Calculated properties

r2SCAN gives AgMgRhF6 (space group P-31c) a mean Bader atomic volume of silver of 20.1 Å³, a mean Bader atomic volume of magnesium of 4.5 Å³, a mean Bader atomic volume of rhodium of 12.2 Å³ and a mean Bader atomic volume of fluorine of 14.5 Å³.
r2SCAN predicts that Mn3CoP2 (space group Pmc2_1) has a mean Bader atomic volume of manganese of 10.2 Å³, a mean Bader atomic volume of cobalt of 10.7 Å³ and a mean Bader atomic volume of phosphorus of 14.7 Å³.